HSE06 gives Pt vacancy in freestanding monolayer 1T-PtS2 (remark: the defect holds the carrier little better than the perfect sheet does; an unsure charge correction; such values missed their lab check) a (-1/-2) thermodynamic transition level above the valence band edge of 2.96 eV, a (-1/-2) thermodynamic transition level below the conduction band edge of -0.27 eV and a charge-state transition energy E(-1/-2) on the absolute vacuum scale of -4.05 eV.
LDA on r²SCAN geometries gives the coherent twin boundary on (111) in ZnSe (F-43m) (a rotation twin, with 2×10²⁰ free holes per cm³) (remark: not checked against measurements) a planar fault energy of 11.1 mJ/m².
detailed balance with unit sticking on optB88-vdW//rev-vdW-DF2 predicts that adsorbed Al(CH2CHCH2)(N(CH3)2)2 on IrAl(110) (Al/Ir termination) (remark: the same calculation in rev-vdW-DF2 missed its lab check on binding energies) has a log10 k_des (s⁻¹) at 200 °C of -16.3, a log10 k_des (s⁻¹) at 300 °C of -9.6 and a log10 k_des (s⁻¹) at 400 °C of -5.0.
harmonic transition-state theory on rev-vdW-DF2 gives the reaction Cu(hfac)* + H* → Cu* + Hhfac* on Al-terminated θ-CuAl2(001) (Hhfac: hexafluoroacetylacetone (enol), hfac: hexafluoroacetylacetonate) (remark: this method missed its lab check on barriers; the surface itself rearranges; a lower path, on which other bonds change too, may exist) a log10(k_rev/s⁻¹) at 300 °C, per site at unit coverages of 4.3.